Simulation summary

- CuSSeY (space group Cmm2): DFT (PBEsol) hole effective mass (harmonic mean over directions) 0.742 m0, GH 25.70 GPa, Hill-averaged Young's modulus 69.06 GPa, VRH Poisson's ratio 0.343, vL (polycrystal) 4.558 km s⁻¹
- NiPdTi4 (space group Cmmm): DFT-LDA (remark: doubtful: it includes the strain energy of another functional's geometry) E_f -0.36 eV per atom
- BaCdO2 (space group P3_121), using the BaZnO2 cell parameters: DFT (r2SCAN) (remark: without LO-TO splitting) top zone-centre optical mode 682 cm^-1
- AlB8Cd3 (space group P6/mmm): DFT (PBEsol) (remark: without LO-TO splitting) top zone-centre optical mode 878 cm^-1
- Al3NP2 (space group Imm2), under an applied pressure of 10 GPa: B1WC computed Eg (direct) 0.874 eV
- Cd3HgSeTe3 (space group Amm2): DFT (r2SCAN) average DOS within approximately ±0.2 eV of the Fermi level 0.238 states/eV per atom
- Al2AsIn3N2P2 (space group Cm): r²SCAN+D3(BJ)-ATM V/N 19.0 Å^3/atom
- AgAl6In2Zn (space group Amm2): BEEF-vdW vL (polycrystal) 4.474 km s⁻¹, aggregate shear-wave velocity VS 2.427 km s⁻¹, elastic-constant Debye temperature TD 296.0 K
- In2N4ScY (space group P4/mmm): DFT-LDA (remark: doubtful) lowest zone-center optical phonon frequency (negative if imaginary) -151.7 cm^-1
- CuP3Si2 (space group Imm2): DFT-LDA (remark: doubtful: it includes the strain energy of another functional's geometry) E_f -0.24 eV per atom
- NiO2Sn (space group P6_3/mmc): HISS (remark: not the ground state) computed VBM–CBM gap 0.00 eV
- Ba4Nb2O9 (space group P6_3/m): SevenNet-l3i5+D3(BJ) (machine-learned potential) V/N 18.0 Å^3/atom
- C15 Laves phase TaV2, -3% [110] uniaxial strain, lateral dimensions fixed: hybrid DFT (HSE06) computed VBM–CBM gap 0.00 eV [measured: unstrained TaV2 (C-15, Fd-3m): band gap 0 eV (a metal, no gap)]
- HfO6TiZr (space group P3m1): DFT (PBEsol) (remark: doubtful) me* 2.53 m0
- As3Ba2Fe2PRh2 (space group C2): DFT (r2SCAN) E_f -0.75 eV per atom
- ordered FrCl0.25Br0.75 (space group Pm-3m): r²SCAN+SOC me* 0.35 m0
- gallium orthoniobate (space group C2/m): PET-OMAD-S (machine-learned potential) GH 60.17 GPa, Hill-averaged Young's modulus 161.7 GPa, VRH Poisson's ratio 0.344, vL (polycrystal) 7.094 km s⁻¹, aggregate shear-wave velocity VS 3.459 km s⁻¹, elastic-constant Debye temperature TD 498.9 K
- TaW2Nb2 (space group I4/mmm): BEEF-vdW E_f -0.06 eV per atom
- Ca2MgS3 (space group Immm): MACE-MPA-0 (machine-learned potential) GH 40.04 GPa, Hill-averaged Young's modulus 98.27 GPa, VRH Poisson's ratio 0.227, vL (polycrystal) 6.634 km s⁻¹, aggregate shear-wave velocity VS 3.942 km s⁻¹, elastic-constant Debye temperature TD 467.0 K
- BaBi2GaLi (space group I-4m2): DFT (r2SCAN) calculated density 7.011 g/cm3, mean distance to the closest neighbouring atom 3.043 Å, unit-cell parameter a 4.565 Å, c-axis lattice parameter 14.37 Å, average Ga-site bond length (8 nearest neighbors) 3.051 Å
- TaZrC2 (space group P-6): WC E_f -0.05 eV per atom
- MoN2 (space group P63/mmc), at 10 GPa: DFT (r2SCAN) unit-cell parameter a 2.882 Å, c-axis lattice parameter 7.687 Å, calculated density 7.445 g/cm3, mean distance to the closest neighbouring atom 1.605 Å, minimum first-shell coordination distance d_min of N 1.370 Å, maximum distance from N to its first-shell neighbors 1.370 Å
- Sn6TeSe3 (space group Amm2): r²SCAN+rVV10 lowest zone-center optical phonon frequency (negative if imaginary) -45.58 cm^-1
- Al3P2Sb (space group P3m1), -2.4% [11-20] uniaxial strain, lateral dimensions fixed: r²SCAN0 computed Eg (direct) 2.344 eV